{"compound": "PtAg2Au6", "space_group": "C2/m", "method": "DFT-r2SCAN", "D(EF) [per eV per atom]": 0.28}
{"compound": "tetragonal Ga3Pd4NiSr2", "space_group": "P-4m2, No. 115", "method": "DFT-r2SCAN", "D(EF) [per eV per atom]": 0.59}
{"compound": "rhombohedral In2Cu9Ti", "space_group": "R-3m, No. 166", "method": "DFT-r2SCAN", "D(EF) [per eV per atom]": 0.45}
{"compound": "orthorhombic Pd2Sr2Ge", "space_group": "Fdd2, No. 43", "method": "DFT-r2SCAN", "D(EF) [per eV per atom]": 0.10}
{"compound": "TiPd12Au3", "space_group": "P4/mmm", "method": "DFT-r2SCAN", "D(EF) [per eV per atom]": 0.99}
{"compound": "tetragonal VHfGe", "space_group": "I4/mmm, No. 139", "method": "DFT-r2SCAN", "D(EF) [per eV per atom]": 0.33}
{"compound": "monoclinic TaSb2", "space_group": "C2/m, No. 12", "method": "DFT-r2SCAN", "D(EF) [per eV per atom]": 0.11}
{"compound": "Rb3Pb2CeS6", "space_group": "C2/m", "method": "r²SCAN+rVV10", "D(EF) [per eV per atom]": 0.55}